Computed values

Task: estimate the rev-vdW-DF2 result for the reaction Al(N(CH3)2)2(iPr-amd)* → Al(N(CH3)2)(iPr-amd)* + N(CH3)2* on Al/Ni-terminated NiAl(110) (iPr-amd: N,N'-diisopropylacetamidinate) (remark: this method puts whole depositions too far uphill).
Answer: reaction energy (each species adsorbed separately) -0.27 eV

Q: What does rev-vdW-DF2 give for the reaction SiClCH2CHCH2* → CH2CHCH2* + SiCl* on Ni-terminated δ-Ni2Si(100) (axes b < a < c) (remark: not checked against measurements)?
A: The reaction energy (each species adsorbed separately) is 0.14 eV.

Q: What does optB88-vdW//rev-vdW-DF2 give for the reaction Rh(CH3C(O)CHC(CH2)O)(CO)2* → Rh(CO)2* + CH3C(O)CHC(CH2)O* on Rh(111) (remark: this method puts whole depositions too far uphill)?
A: The reaction energy (each species adsorbed separately) is 0.47 eV.

Task: estimate the r2SCAN+rVV10 result for the etch step *MoO + *O → MoO2(g) (the Mo is an adatom, and takes O from the terrace) on Mo(110) with 0.9 O per nm² on its terrace (1.12 nm² cell) (remark: not checked against measurements; other bonds change too; the open-shell product is less sure).
Answer: reaction energy (to the separated products) 6.63 eV, desorption energy of the gaseous product 6.52 eV and desorption energy of the gaseous product (from its lowest adsorbed form found) 6.63 eV

Q: What does r2SCAN+rVV10//rev-vdW-DF2 give for the surface reaction CH4* → CH3* + H* on the Si-terminated PtSi(011) surface (axes b < a < c) (remark: not checked against measurements)?
A: The reaction energy (each species adsorbed separately) is -1.39 eV.

Q: What does PBE0-D3(BJ) on r2SCAN+rVV10 geometries give for the reaction Si-CH3 + H2 → Si-H + CH4 of one molecule with one Si-CH3 bond in organosilicate glass (SiCOH) with CH3/Si = 1 (Si22C22O33H66 model) (single typical site: bond length 1.84 Å, Si under attack with 3 O and 1 C neighbors, departing C with 3 H and 1 Si neighbors and angles to the bond of 111°, 111° and 111°) (remark: the same calculation in r2SCAN+rVV10 missed its lab check on reaction energies; the glass is a bond-switching model)?
A: The reaction energy (from the free gas and the empty glass, with the by-product removed to the gas, negative if favourable) is -0.07 eV.

Q: What does r2SCAN+rVV10 give for the reaction C2H2(g) → C2H2* (addition to dangling bonds; one C atom bonds to each site) at an atom of a step's edge and the lower terrace's nearest (bare Si and bare C) on otherwise hydrogen-terminated 4H-SiC(000-1) surface with steps one bilayer high (2.62 nm² surface cell) (remark: not checked against measurements)?
A: The reaction energy (from the separated reactants to the product) is -4.76 eV.

Task: estimate the r2SCAN+rVV10 result for the reaction C4H12NOSi* + H2 → C4H13NOSi + H* at a full inhibitor layer of bis(dimethylamino)dimethylsilane (bound by SiMe2(NMe2)2 + H* → SiC4H12N* + C2H7N; 3.1 per nm²) on amorphous Ta2O5 with 4.7 OH per nm² (1.27 nm² cell) (remark: this method missed its lab check on layers' densities and losses; one patch of a glass that a learned potential made; the slab has a lower form).
Answer: reaction energy (from the separated reactants to the adsorbed products) 1.33 eV, reaction energy (from the separated reactants to the separated products) 2.24 eV and desorption energy of the gaseous product 0.92 eV

Q: What does rev-vdW-DF2//r2SCAN+rVV10 give for the ligand transfer F* + AlCl(CH3)2 → Cl* + AlF(CH3)2, which hands Cl to a top Al atom (originally bonded to 3 O and 3 F) on fluorinated alpha-Al2O3(0001), 15.3 F/nm² (1.37 nm² surface cell) (remark: not checked against measurements; a surface atom is also pulled from its site; the product has a lower form)?
A: The reaction energy (from the separated reactants to the separated products) is 2.26 eV and the desorption energy of the gaseous product is 1.64 eV.

Task: estimate the RPBE//rev-vdW-DF2 result for the reaction TaCp(CO)* → Ta(CO)* + (Cp)* on N-terminated ε-TaN(10-11) (remark: this method puts whole depositions too far uphill).
Answer: reaction energy (each species adsorbed separately) 1.99 eV

Task: estimate the r2SCAN+rVV10//rev-vdW-DF2 result for the reaction CH3CH2CH2CH3* → CH3CH2CH2CH2* + H* on Si-terminated NbSi2(10-12) (remark: not checked against measurements).
Answer: reaction energy (each species adsorbed separately) -0.52 eV

Q: What does r2SCAN+rVV10//rev-vdW-DF2 give for the elementary step HCOOH* + * → CHOH* + O* on Ir(111) (remark: not checked against measurements)?
A: The reaction energy (each species adsorbed separately) is 0.10 eV.

Task: estimate the optB88-vdW//rev-vdW-DF2 result for *IrCl(CO)3 + *AlI2 → *Ir(CO)3 + *AlClI2 on the mixed Al/Ir-terminated IrAl(110) surface (remark: this method puts whole depositions too far uphill).
Answer: reaction energy (each species adsorbed separately) -1.41 eV

Q: What does RPBE//rev-vdW-DF2 give for the reaction Co(acac)3* + H* → Co(acac)2* + Hacac* on Co/Si-terminated CoSi(100) (Hacac: acetylacetone (enol), acac: acetylacetonate) (remark: this method puts whole depositions too far uphill)?
A: The reaction energy (each species adsorbed separately) is -0.98 eV.

Task: estimate the optB88-vdW//r2SCAN+rVV10 result for the reaction Ru(tmm)(CO)3 → Ru(tmm)(CO)2* + CO (Ru(tmm)(CO)3 = tricarbonyl(trimethylenemethane)ruthenium) at a full inhibitor layer of trimethoxy(propyl)silane (bound by Si(nPr)(OMe)3 + H* → SiC5H13O2* + CH4O; 1.8 per nm²) on TiN(111) ending in a complete oxygen layer at the would-be nitrogen sites, with every third O atom bonded to H (1.62 nm² supercell) (remark: not checked against measurements).
Answer: reaction energy (from the separated reactants to the adsorbed products) 1.42 eV

Task: estimate the rev-vdW-DF2 result for the reaction Si(CH3)2(N(C(CH3)(NCH3))(CH3))* → Si(CH3)(N(C(CH3)(NCH3))(CH3))* + CH3* on Cu(111) (remark: not checked against measurements).
Answer: reaction energy (each species adsorbed separately) 0.96 eV